DFT results

| Crystal | Symmetry | Case | Method | Remark | ΔE_sub [eV] |
|---|---|---|---|---|---|
| B2 Ca1 Pd1 Pt6 Sr2 | C2/m | Pt-site Ag (AgPt), 1 in 18 | SOGGA | doubtful: it includes the strain energy of another functional's geometry | 1.38 |
| Ba3 O9 Ru2 Sc1 | P-3m1 | Ba-site K (KBa) (site 1 of 2), 1 in 6 | DFT-PBEsol | - | 2.88 |
| As2 Nb5 P4 Ta1 | P1 | Ta-site Zr (ZrTa), 1 in 4 | DFT-PBEsol | - | -0.46 |
| Al2 Sc1 Si1 | P4/mmm | Al-site Ge (GeAl), 1 in 16 | DFT-HSE06 | - | 0.20 |
| Ge1 Mg1 Y1 | I4/mmm | Ge-site Sb (SbGe), 1 in 10 | DFT-r2SCAN | - | -0.53 |
| Ga1 Mn3 | P21/m | Ga-site Ge (GeGa), 1 in 8 | DFT-PBEsol | doubtful | -0.16 |
| In5GaAsSb5 | P3m1 | Se substituting for As, 1 in 4 | PET-OMat-S+D3(BJ) (machine-learned potential) | - | -0.46 |
| Mo3 S3 Se5 V1 | P3m1 | Se-site Te (Te_Se) (site 4 of 5), 1 in 15 | HSE06+D3(BJ) | doubtful: it includes the strain energy of another functional's geometry | 0.83 |
| CsNaSe | P4/nmm | Hg substituting for Na, 1 in 8 | DFT-HSE06 | doubtful: it includes the strain energy of another functional's geometry | 2.13 |
| Hg1 Se2 Te2 Zn3 | P3m1 | Se-site Sb (SbSe) (next to 4 Zn), 1 in 8 | MACE-MPA-0 (machine-learned potential) | - | 1.63 |
| Nb3 S4 | P63/m | S-site Br (BrS) (6-fold site), 1 in 16 | DFT-PBEsol | - | 1.95 |
| Ga2 Mo1 Ti2 | P4/mbm | Ga-site Ge (GeGa), 1 in 12 | DFT-HSE06 | - | -0.90 |
| V5Mn6Ga | C2/m | Ta substituting for V (site 2 of 3), 1 in 10 | MACE-MPA-0 (machine-learned potential) | - | 0.50 |
| As5 Ga6 P1 | Pm | Ga-site Si (SiGa) (site 3 of 6), 1 in 12 | SG4 | doubtful | 1.17 |
| CaCo2Ga3 | Cmcm | Ge substituting for Ga (9-fold site), 1 in 12 | DFT-r2SCAN | - | 0.08 |
| ZnTe | F-43m | Hf substituting for Zn, 1 in 16 | r²SCAN+rVV10 | - | 1.87 |
| chalcopyrite CdSiAs2 | - | As-site Ge (GeAs), 1 in 16 | DFT-r2SCAN | - | 1.34 |
| Sn4 Ti6 Zr1 | C2/m | Sn-site Al (AlSn) (12-fold site), 1 in 12 | vdW-DF2 | doubtful: it includes the strain energy of another functional's geometry | -0.05 |
| Al4 Ni2 Ti1 Zn1 | I4/mmm | Ti-site Zr (ZrTi), 1 in 4 | DFT-PBEsol | doubtful: it relaxed to a cell whose proportions differ from the given one's by over 8% | -0.25 |
| Hf2Zr2S3Se5 | P1 | P substituting for Se (site 4 of 5), 1 in 10 | HSE06+D3(BJ) | - | 2.38 |
| As2 Ga1 Ni7 | I4/mmm | As-site Si (SiAs), 1 in 10 | MACE-MPA-0 (machine-learned potential) | - | -0.53 |
| P3 Se1 Te4 Y8 | R-3m | Y-site La (LaY) (next to 3 P and 3 Te), 1 in 16 | DFT-PBEsol | - | 0.02 |
| Pt9 Sn1 Zr2 | P4/mmm | Pt-site Co (CoPt) (site 2 of 4), 1 in 18 | DFT-PBEsol | - | 1.18 |
| As1 In4 P2 Sb1 | Pmm2 | P-site Ge (GeP) (site 3 of 3), 1 in 8 | DFT-HSE06 | doubtful: it includes the strain energy of another functional's geometry | 1.33 |